DFT results

Formula, Symmetry, System, Functional, Remark, Result, lab value
Al2PAs, No. 160, -, PBE, -, hole mass (harmonic mean over directions) 0.277 m_e; shear modulus (Hill average) 43.11 GPa; Young's modulus (Hill average) 108.5 GPa; elastic constant C11 140.0 GPa; elastic constant C12 46.29 GPa, -
GeSi3O8, P3, -2.4% biaxial strain in the (0001) plane, PBEsol, -, strain normal to the (0001) plane 0.617 %, -
MnTe, P63/mmc, -, rSCAN, -, largest spin moment on one atom 4.119 μB, "ordered moment 5 μB (NiAs type, for Mn)"
tungsten rhenium tin selenide WReSnSe6, No. 8, "(001) in-plane biaxial strain of +2%, no out-of-plane cell relaxation", LDA, doubtful, density of states within about 0.2 eV of the Fermi level 0.357 states/eV per atom, -